Calculated properties

1. HfZr2O2 (Amm2): DFT (r2SCAN) calculated band gap 0.0 eV
2. CaIn (Pm-3m): DFT (r2SCAN) calculated band gap 0.0 eV
3. CsBaBr3 (Pnma): hybrid DFT (HSE06) calculated band gap 5.6 eV
4. Li2MoSiO5 (P4/nmm), no spin: DFT (r2SCAN) calculated band gap 0.5 eV
5. CsMgSTe$_2$Y (Cmcm): hybrid DFT (HSE06) calculated band gap 2.5 eV
6. FLuO$_2$Pb (Pnma): DFT (r2SCAN) calculated band gap 3.2 eV
7. AuNaS (Cmme): r2SCAN+rVV10 calculated band gap 2.4 eV
8. CaHfO3 (R3c): r2SCANh calculated band gap 6.2 eV